DFT results

harmonic transition-state theory on optB88-vdW//rev-vdW-DF2 gives the bond scission of adsorbed AlH3Cl that gives AlH2Cl* and H* on ruthenium (0001) (remark: the same calculation in rev-vdW-DF2 missed its lab check on barriers) a decadic logarithm of the forward rate coefficient in s⁻¹ at 200 °C of 13.0, a decadic logarithm of the forward rate coefficient in s⁻¹ at 300 °C of 13.1, a decadic logarithm of the forward rate coefficient in s⁻¹ at 400 °C of 13.1 and a log10 kb (s⁻¹ per site, unit coverages) at 300 °C of 13.1.

harmonic transition-state theory on RPBE//rev-vdW-DF2 predicts that the reaction NH3* → NH2* + H* on Rh(111) precovered with 1.9 acac per nm² (1.57 nm² cell, acac: acetylacetonate) has a decadic logarithm of the forward rate coefficient in s⁻¹ at 200 °C of -1.0, a decadic logarithm of the forward rate coefficient in s⁻¹ at 300 °C of 1.6, a decadic logarithm of the forward rate coefficient in s⁻¹ at 400 °C of 3.3 and a log10 kb (s⁻¹ per site, unit coverages) at 300 °C of 4.4.

harmonic transition-state theory on optB88-vdW//rev-vdW-DF2 predicts that the reaction Mo((CH3)3CN)2(CH3NCH2)(N(CH3)2)* → Mo((CH3)3CN)2(N(CH3)2)* + CH3NCH2* on Mo(110) (remark: the same calculation in rev-vdW-DF2 missed its lab check on barriers; the barrier may be too low, as DFT didn't follow the whole path) has a decadic logarithm of the forward rate coefficient in s⁻¹ at 200 °C of 6.9, a decadic logarithm of the forward rate coefficient in s⁻¹ at 300 °C of 7.9, a decadic logarithm of the forward rate coefficient in s⁻¹ at 400 °C of 8.6 and a log10 kb (s⁻¹ per site, unit coverages) at 300 °C of 0.7.

harmonic transition-state theory on RPBE//rev-vdW-DF2 predicts that Si2H6* -> 2 SiH3* on Si-terminated tetragonal MoSi2(112) (remark: DFT didn't follow the whole path; the reactant is unbound in this method, so this means little) has a decadic logarithm of the forward rate coefficient in s⁻¹ at 200 °C of 4.2, a decadic logarithm of the forward rate coefficient in s⁻¹ at 300 °C of 5.6 and a decadic logarithm of the forward rate coefficient in s⁻¹ at 400 °C of 6.5.

harmonic transition-state theory on r2SCAN+rVV10//rev-vdW-DF2 predicts that the reaction IrO(EtCp)* → IrO* + (EtCp)* on Ir(211) (remark: the same calculation in rev-vdW-DF2 missed its lab check on barriers; no saddle, as the path falls straight to the products) has a decadic logarithm of the forward rate coefficient in s⁻¹ at 200 °C of 12.2, a decadic logarithm of the forward rate coefficient in s⁻¹ at 300 °C of 12.3, a decadic logarithm of the forward rate coefficient in s⁻¹ at 400 °C of 12.3 and a log10 kb (s⁻¹ per site, unit coverages) at 300 °C of 3.2.

harmonic transition-state theory on r2SCAN+rVV10//rev-vdW-DF2 gives the reaction Mo((CH3)3CN)2(CH3NCH2)(N(CH3)2)* → Mo((CH3)3CN)2(N(CH3)2)* + CH3NCH2* on Mo/N-terminated β-Mo2N(001) (remark: the same calculation in rev-vdW-DF2 missed its lab check on barriers; the program warned about an electronic state; no saddle, and the path may rise further) a decadic logarithm of the forward rate coefficient in s⁻¹ at 200 °C of 11.1, a decadic logarithm of the forward rate coefficient in s⁻¹ at 300 °C of 11.4, a decadic logarithm of the forward rate coefficient in s⁻¹ at 400 °C of 11.6 and a log10 kb (s⁻¹ per site, unit coverages) at 300 °C of 4.6.

harmonic transition-state theory on r2SCAN+rVV10//rev-vdW-DF2 predicts that the reaction Cu(P(CH3)3)(Cp)* → Cu(P(CH3)3)* + (Cp)* on Al-terminated θ-CuAl2(001) (remark: the same calculation in rev-vdW-DF2 missed its lab check on barriers; the saddle has no imaginary mode on a rigid slab) has a decadic logarithm of the forward rate coefficient in s⁻¹ at 200 °C of 11.9, a decadic logarithm of the forward rate coefficient in s⁻¹ at 300 °C of 12.0, a decadic logarithm of the forward rate coefficient in s⁻¹ at 400 °C of 12.0, a log10 kb (s⁻¹ per site, unit coverages) at 300 °C of 3.5 and a log10 of the reactive sticking probability at 300 °C of 0.0.

harmonic transition-state theory on rev-vdW-DF2 gives the bond scission of adsorbed SiCl3 that gives SiCl2* and Cl* on nickel (111) (remark: this method missed its lab check on barriers) a decadic logarithm of the forward rate coefficient in s⁻¹ at 200 °C of 12.0, a decadic logarithm of the forward rate coefficient in s⁻¹ at 300 °C of 12.1, a decadic logarithm of the forward rate coefficient in s⁻¹ at 400 °C of 12.1 and a log10 kb (s⁻¹ per site, unit coverages) at 300 °C of 6.9.

harmonic transition-state theory on rev-vdW-DF2 gives the bond scission of adsorbed CH3N that gives CH2N* and H* on copper (111) (remark: this method missed its lab check on barriers) a decadic logarithm of the forward rate coefficient in s⁻¹ at 200 °C of 2.7, a decadic logarithm of the forward rate coefficient in s⁻¹ at 300 °C of 4.5, a decadic logarithm of the forward rate coefficient in s⁻¹ at 400 °C of 5.7 and a log10 kb (s⁻¹ per site, unit coverages) at 300 °C of 5.8.